First-principles data

When an O atom (bonded to 3 In and 1 Zn; 2.58 Å from the defect) at an O vacancy (charge +2; the missing O was bonded to 3 In; nearest metals In at 2.2 Å, In at 2.3 Å, In at 2.6 Å, Ga at 3.3 Å and Zn at 3.7 Å) in amorphous InGaZnO4 of low density (4.75 g/cm³) is calculated with r²SCAN (remark: not checked against measurements; a learned potential made the glass; includes a lasting rearrangement of the glass; without the cell's charged background, about 0.2 eV higher per unit of positive charge; with the core hole its sign may differ), the initial-state O 1s binding-energy shift (relative to its element's mean in the defect-free film) is 1.29 eV and the initial-state O 1s binding-energy shift (relative to the same atom without the defect) is 0.72 eV.